DFT results

| formula | case | theory | remark | XPS chemical shift of N 1s relative to nitrogen bonded to 2 C and Zr in gaseous cyclopentadienyl tris(dimethylamino)zirconium [eV] |
|---|---|---|---|---|
| α-cristobalite SiO2(101) with 4.9 single silanols per nm² | N atom (in C9H17N2Zr; bonded to 2 C and Zr; accepting an H bond from O; one of 2 alike) of the adsorbed product of the step O-H* + ZrCp(NMe2)3 → O-Zr(C5H5)(NMe2)2* + HNMe2, coverage 0.61 per nm² | HSE06 ΔSCF on r2SCAN+rVV10 geometries | not checked against measurements; the product may have lower forms | 0.57 |